First-principles data

Sr2BeO3 [Cmce]; r2SCAN shifted to the HSE06 gap; refractive index at 589 nm (along a) 1.81; refractive index at 589 nm (along b) 1.85; refractive index at 589 nm (along c) 1.84
triclinic Rb$_{2}$Ag$_{2}$ZrSe$_{3}$S [P1]; r2SCAN+rVV10 shifted to the HSE06 gap; refractive index at 589 nm (at 14° from c) 2.40; refractive index at 589 nm (at 21° from a) 2.44; refractive index at 589 nm (at 30° from b) 2.46
MgPt3(SO4)6 [R3]; r2SCAN shifted to the HSE06 gap; refractive index at 589 nm (across c) 2.25; refractive index at 589 nm (along c) 2.31
monoclinic Zn$_{2}$(PO$_{4}$)F [C2/c]; r2SCAN shifted to the HSE06 gap; refractive index at 589 nm (nearly perpendicular to the bc plane) 1.68; refractive index at 589 nm (along b) 1.69; refractive index at 589 nm (at 7° from c) 1.69
monoclinic RbAl$_{2}$F$_{7}$ [P2/m]; r2SCAN shifted to the HSE06 gap; refractive index at 589 nm (at 45° from c) 1.36; refractive index at 589 nm (along b) 1.37; refractive index at 589 nm (at 33° from a) 1.37
monoclinic SrSiS$_{3}$ [C2/m]; r2SCAN shifted to the HSE06 gap; refractive index at 589 nm (at 29° from c) 2.16; refractive index at 589 nm (along b) 2.29; refractive index at 589 nm (at 32° from a) 2.31
monoclinic C$_{10}$H$_{22}$MgO$_{2}$ [C2/c]; r2SCAN+rVV10 shifted to the HSE06 gap; refractive index at 589 nm (nearly perpendicular to the ab plane) 1.60; refractive index at 589 nm (at 5° from a) 1.62; refractive index at 589 nm (along b) 1.64
monoclinic PbHBrF$_{2}$ [P2$_{1}$/m]; r2SCAN shifted to the HSE06 gap; refractive index at 589 nm (along b) 1.97; refractive index at 589 nm (nearly perpendicular to the ab plane) 2.05; refractive index at 589 nm (at 6° from a) 2.19